Calculated properties

* NaPd<sub>3</sub>B (space group No. 191): r2SCAN V/N 14.7 Å³ per atom
* Cr<sub>2</sub>CCl<sub>2</sub> (space group No. 164), transition: Néel: PBE force theorem, mean field mean-field Néel temperature from the magnetic force theorem 1887 K
* Na<sub>3</sub>GaGeO<sub>5</sub> (space group No. 14): r²SCANh V/N 13.4 Å³ per atom
* CsBaBr3 (space group Pnma): r²SCAN+rVV10 calculated density 3.85 g/cm^3, energy relative to competing phases 69 meV per atom, atomisation energy per atom 3.78 eV per atom [experiment: CsBaBr3 (phase not stated): density = 3.8 g/cm³ (single crystal, Eu-doped)]